First-principles data

PET-OMat-S (machine-learned potential) gives Sc₂AlN₃ in Cmcm a lowest optical phonon at the zone centre (negative if imaginary) of -58.12 cm⁻¹.

PBEsol gives beta-Si₃N₄(0001) (5.9 Å thin film) an ionization potential of 6.2 eV.